Computed values

| Compound | Symmetry | System | Functional | Remark | Result |
|---|---|---|---|---|---|
| Si dangling-bond defect of the Si_2O≡Si type near the interface of SiO2 on Si(001) | - | 1.2 Å into the Si from interface 1, total charge 0, reaction: Si-F + H2O → Si-OH + HF | RPBE + transition-state theory with a kT/h prefactor | one path at one site in one model; not checked against measurements | log10 of the zero-point-corrected forward rate per second (at 125 °C) -8.6; log10 of the zero-point-corrected forward rate per second (at 400 °C) 0.4; log10 of the zero-point-corrected reverse rate per second (at 125 °C) 0.6; log10 of the zero-point-corrected reverse rate per second (at 400 °C) 5.8 |
| gas-phase dissociative ionization e⁻ + Pt(CO)2(PMe3) → Pt(CO)2 + PMe3⁺ + 2 e⁻ | - | - | r²SCAN-D4//ωB97X-D3(BJ) | not checked against measurements | thermochemical threshold energy at 0 K 9.10 eV |
| α-quartz SiO2(0001) with 9.7 geminal silanols per nm², after adding 2.8 HF per nm² | - | one impact of a neutral 50 eV Ar atom, incident along the normal, on a line that passes 1.49 Å from H 2.4 Å above the top and 1.65 Å from O 1.6 Å above the top, slab at 0 K, depths below the host's highest atom, negative above it | r²SCAN molecular dynamics | the total energy wasn't well conserved; one trajectory, not a mean | kinetic energy of the slab (at 27.6 fs) 8.73 eV; kinetic energy of the slab (at 29.6 fs) 13.75 eV; kinetic energy of the slab (at 47.8 fs) 29.09 eV; kinetic energy of the slab (at 94.3 fs) 18.03 eV; kinetic energy of the slab (at 175 fs) 17.56 eV; kinetic energy of the slab (at 252.1 fs) 15.33 eV |
| Pca2_1 ZrO2 with 12.5 cat.% Al clustered on adjacent cation sites and compensating V_O on 3.12% of O sites | - | polarization flipped uniformly in a stress-free Zr28Al4O62 cell, Pbcm route with oxygen moving to the other side of the cation planes | DFT (PBEsol) | not checked against measurements | switching barrier 133.2 meV per formula unit; energy of the reversed state relative to the start, with the dopants left in place 7.8 meV per formula unit; spontaneous polarization (half the charge switched along c) 80.4 μC/cm² |
| V_N defect in the interface region of Al2SiO5 on GaN(0001) | - | 6.1 Å inside GaN from its N-polar (000-1) interface with Al2SiO5 (interface 2), bonded to 4 Ga | HSE06 hybrid DFT | one site in one model; this method missed its lab check | isotropic Ga-69 hyperfine coupling of the atom with the most spin (charge state 0) 842.3 MHz |
| Ni2Si | Pnma | free-standing [100] NW (diameter 0.47 nm), 8 atoms/cell, cell formula Ni5Si3, 300 K, I ∥ wire axis | PBEsol on rescaled r²SCAN geometries | not checked against measurements; functionals differ widely on its moments | ballistic conductance 1.43 G₀; ballistic conductance per cross-sectional area 0.643 ×10¹⁵ S/m²; ratio to the bulk's ballistic conductance per area 0.938; ratio to the bulk's conductivity (at the same constant relaxation time) 0.591; share of the ballistic conductance in the majority spin channel 57 % |
| amorphous In-Ga oxide (In:Ga = 1:5) | - | O atom (bonded to 3 Ga at 1.85 to 1.93 Å) (the lower in coupling of 2 such), defect-free, quenched sample 8 | HSE06 on r²SCAN geometries | such values missed their lab check; a learned potential made the glass | quadrupole coupling C_Q of ¹⁷O 5.42 MHz |
| SnO2 (tetragonal, P42/mnm) with 2.08% Pb occupancy of the Sn site (5.7×10²⁰ cm⁻³) | - | periodic charge-neutral doping, pristine r2SCAN lattice constants, SOC not included | LAK on r²SCAN geometries | the same calculation in HSE06 missed its lab check | theoretical change in the band gap on doping (between the host-like band edges) -0.075 eV |
| amorphous In-Zn oxide (In:Zn = 1:2) | - | O atom (bonded to 2 In and 2 Zn; 3.35 Å from the defect) at an O vacancy holding one H (charge +1; as H on metal; the missing O was bonded to 2 In and 2 Zn; nearest metals Zn at 1.9 Å, In at 2.0 Å, Zn at 2.3 Å, In at 2.4 Å and Zn at 3.3 Å) | r2SCAN meta-GGA | such values missed their lab check; a learned potential made the glass | quadrupole coupling C_Q of ¹⁷O -0.95 MHz; field-gradient asymmetry η 0.63 |
| S substituting for Si at the coincidence interface of Si-terminated NiSi2(111) with N-terminated TiN(111) | - | one solute atom per 0.88 nm², matched at 7:12 surface cells, rotated by 10.9°, TiN strained by -2.8% and -2.8% | r2SCAN meta-GGA | this method missed its lab check; an idealized interface, with no sites tried inside the TiN; the fracture surfaces are metastable; the conductor would break within itself first | Rice-Wang change in the work of separation per solute atom (negative if embrittling) (solute on the NiSi2 fracture surface) -1.87 eV; change in the work of separation per area (solute on the NiSi2 fracture surface) -0.34 J/m² |
| ZB AsGa | - | B_Ga–V_Ga complex, charge -1, spin 1, about Cs symmetry, nucleus: B with 4 As at 2.12 to 2.16 Å, part of the defect, 2.12 Å from the atom with the most spin | DD-PBE0 on HSE06 geometries | - | isotropic ¹¹B hyperfine coupling a -2.35 MHz; axial ¹¹B hyperfine coupling b (A∥ = a + 2b) 0.55 MHz; quadrupole coupling eQVzz/h of ¹¹B -0.33 MHz; net spin on the atom (in its Voronoi cell) 0.013 electrons |
| bond-breaking step HCOOH* → HCOO* + hydrogen adatom on molybdenum (110) with a preadsorbed CH2CHCHCH2 density of 1.8 nm⁻² | - | lateral cell area: 1.12 nm² | rev-vdW-DF2 | the layer has a lower arrangement that the search missed | O-H distance in the transition state (breaking bond) 1.24 Å; magnitude of the transition state's imaginary frequency (rigid slab) 1279 cm-1; net Bader charge on the adsorbate in the transition state -1.19 e; zero-point correction to the forward barrier -0.17 eV |
| AlN (0001) face with adsorbed fluorine (F/top-layer Al atomic ratio = 0.75) | - | C atom (in C2H6In; bonded to 3 H and In) of reacted InMe3 (split into C2H6In (on Al and F) and CH3 (on Al)), adsorption density 1.00 nm⁻² | PBEsol ΔSCF on r²SCAN+rVV10 geometries | its lab check passed, but had no case like this; the slab has an unscreened polarization field; the slab's own field lowers the top's lines by roughly 0.55 eV against the substrate's; other products may be lower | core-level C 1s binding energy (from the vacuum level of the adsorbate-free surface, calibrated to one measured line) 290.26 eV |
| amorphous indium zinc oxide with an atomic In:Zn ratio of 1:1 | - | Zn atom (bonded to 4 O; 2.22 Å from the defect) at an O vacancy (charge +2; the missing O was bonded to 2 In and 2 Zn; nearest metals Zn at 2.1 Å, Zn at 2.2 Å, In at 2.3 Å, In at 2.8 Å and In at 3.3 Å) | r2SCAN meta-GGA | not checked against measurements; a learned potential made the glass; without the cell's charged background, about 0.2 eV higher per unit of positive charge; with the core hole its sign may differ | initial-state Zn 1s binding-energy shift (relative to its element's mean in the defect-free film) 0.72 eV; initial-state Zn 1s binding-energy shift (relative to the same atom without the defect) 0.64 eV |
| Ti–O bond cleavage in Ti(OH)3-OTi(OH)3 (TiO2 cluster model) by HF2⁻ and NH4⁺ in aqueous solution | - | extra explicit H2O: 3, etchant: 1 mol/L, preassociated, pathway: metal binds incoming ligand first | PBE0-D3(BJ)/SMD//B3LYP-D4 | this method missed its lab check; B3LYP-D4 and ωB97M-V disagree, so the saddle may be misplaced; the metal has fewer neighbors than in many solids, so may react far more easily than its film; the metal may hold too few waters; ωB97M-V's barriers on metals are below measured ones; forms with a further bridge, which can be much lower, were left out | Gibbs energy barrier at 25 °C (largest rise from the reactants or any minimum reached first) 42.8 kJ/mol; log10 of the Eyring rate per bond in s⁻¹ (25 °C, 1 mol/L of preassociated etchant) 5.3 |
| COOH on Al-terminated NiAl(100) | - | - | optB88-vdW//rev-vdW-DF2 | the same calculation in rev-vdW-DF2 missed its lab check | formation energy (against H2O(g), CH4(g) and H2(g)) 0.21 eV |